Formula, Space group, Theory, Remark, Result
Sr3Co2O5Br2, Cmce, r2SCAN+U+rVV10, -, bulk modulus 53 GPa
SrTi11O20, P-1, a test of r2SCAN+U's magnetic order (no splitting calculated), not an altermagnet, mean altermagnetic splitting in HSE06 0.000 eV